Calculated properties

MgLaCu2Ga2 (space group C2/m), neutral He interstitial, 24-atom cell | DFT-r2SCAN | largest shift of a host atom 0.318 Å
KOsF6 (space group R-3) | DFT-HSE06 | magnetic moment 0.38 μB/atom
Pd<sub>5</sub>HgP (space group P4/mmm), V<sub>Hg</sub><sup>0</sup>, 28-atom supercell, elemental reference states | DFT-r2SCAN | formation energy 2.23 eV
ZrPbO4 (space group I41md) | DFT-PBEsol | lowest optical phonon at the zone centre (negative if imaginary) 42.52 cm⁻¹
Ba<sub>2</sub>SrReO<sub>6</sub> (space group C2/m), (0 1 0) surface plane, 8.9 Å slab | MACE-MPA-0 (machine-learned potential) | surface energy 0.80 J/m2
AgCuHgSnS<sub>4</sub> (space group I-4) | DFT-r2SCAN | lattice constant a 5.736 Å | lattice constant c 11.15 Å
Ti<sub>2</sub>Ta<sub>3</sub>Si<sub>4</sub> (space group P2<sub>1</sub>/c) | DFT-r2SCAN | mean distance from Ti to its 12 nearest neighbours 2.952 Å
Y<sub>2</sub>Pt<sub>6</sub>Al (space group C2/m), (0 0 1) surface plane, 18.0 Å slab | DFT-HSE06 (remark: doubtful: it includes the strain energy of another functional's geometry) | surface energy 0.85 J/m2
YbCoIn<sub>5</sub> (space group P4/mmm), In<sub>Yb</sub><sup>0</sup>, 28-atom supercell, elemental reference states | DFT-PBEsol | formation energy 2.88 eV
Ni<sub>2</sub>Al<sub>2</sub>Se<sub>5</sub> (space group P-3m1), nanosheet, layer count 1 | DFT-HSE06 (remark: not the ground state; doubtful) | density of states within about 0.2 eV of the Fermi level 0.301 states/eV per atom
Lu<sub>2</sub>NbVO<sub>8</sub> (space group I-4m2) | DD-RSH-CAM | calculated band gap 6.55 eV
CaZnP (space group C2/m), (1 0 0) surface plane, 9.6 Å slab | DFT-r2SCAN | work function 3.21 eV
LiNbO3-type LiTaO<sub>3</sub>, Ni<sub>Ta</sub>, on 1 of 8 sublattice sites | DFT-r2SCAN | net spin moment of the cell 1 μB | largest spin moment on one atom 0.190 μB
Mg3Ni4P4 (space group C2/m), neutral Mg vacancy (6-fold site), 33-atom cell, from the pure elements | DFT-r2SCAN | formation energy 1.30 eV
TiV<sub>2</sub>Ir (space group F-43m), Ti<sub>V</sub><sup>0</sup> (next to 4 Ir and 4 V), periodic cell with 32 atoms | DFT-r2SCAN | mean outward shift of the defect site's first shell of neighbours 0.027 Å | largest shift of a host atom 0.043 Å
LiTa3O8 (space group P21/c) | SevenNet-0+D3(BJ) (machine-learned potential) | shear modulus (Hill average) 58.26 GPa | Young's modulus (Hill average) 147.5 GPa | highest zone-centre vibration of the computed cell 887.1 cm⁻¹ | Poisson's ratio (Hill average) 0.266 | longitudinal speed of sound in a polycrystal 4.738 km/s | transverse speed of sound in a polycrystal 2.677 km/s
Mn<sub>2</sub>Ag<sub>2</sub>AlS<sub>6</sub> (space group C2/m), (0 1 0) surface plane, 10.1 Å slab | DFT (LDA) | magnetic moment 0.58 μB/atom
MnCo<sub>4</sub> (space group I4/m) | DFT-PBEsol (remark: doubtful) | magnetic moment 0.54 μB/atom
TaPd (space group P4/nmm), Mg substituting for Pd, 1 in 16 | MACE-MPA-0 (machine-learned potential) | substitution energy 1.23 eV
MoPt3Cu2 (space group P4/mmm) | EAM (force field) | bulk modulus 194 GPa
Mn<sub>3</sub>Ga<sub>2</sub>Al (space group Cmmm) | DFT-PBEsol | longitudinal speed of sound in a polycrystal 6.005 km/s | transverse speed of sound in a polycrystal 3.364 km/s | elastic Debye temperature 477.3 K
Cs<sub>2</sub>SnCl<sub>2</sub>I<sub>2</sub> (space group I4/mmm), Sn<sub>I</sub><sup>0</sup>, periodic cell with 35 atoms | mTASK | calculated widest gap near the Fermi level 1.827 eV | calculated gap between filled and empty levels 1.827 eV [lab value: undoped Cs2SnCl2I2 (I4/mmm): optical gap 2.62 eV (powder, diffuse reflectance)]
TaPd<sub>2</sub> (space group Immm), In<sub>Ta</sub>, on 1 of 9 sublattice sites | r²SCAN+SOC (remark: doubtful: it includes the strain energy of another functional's geometry) | substitution energy 0.35 eV
Y<sub>2</sub>H<sub>2</sub>ClI<sub>3</sub> (space group P3m1), Br<sub>Cl</sub>, on 1 of 4 sublattice sites | HSE06+D3(BJ) | calculated widest gap near the Fermi level 3.840 eV | calculated gap between filled and empty levels 3.840 eV
Au<sub>2</sub>Cu (space group P-62m), (10-10) surface plane, 13.0 Å slab | vdW-DF-C09 | calculated band gap 0.00 eV
Cs2TaBr4I2 (space group I4/mmm) | r²SCAN-L | formation energy -1.48 eV/atom
MgY3Pd2CuAl2 (space group Amm2) | HSEsol | calculated band gap 0.00 eV
CsK2Cl3 (space group Immm), (010) surface, 13.1 Å film | HSE12 | calculated band gap 6.37 eV
GeSSe (space group P2<sub>1</sub>/c) | r²SCAN+D3(BJ) | electron effective mass 0.55 m_e
NaAlP<sub>2</sub>S<sub>6</sub> (space group Fdd2), V<sub>S</sub><sup>0</sup> (site 2 of 3), periodic cell with 40 atoms | DFT-r2SCAN | largest shift of a host atom 0.363 Å
MgZnSn2As4 (space group I-4), Bi substituting for Mg, 1 in 5 | PET-OMat-S (machine-learned potential) | substitution energy 2.00 eV
TlSe-type InGaSe2 (space group I4/mcm) | DFT (LDA) | formation energy -0.51 eV/atom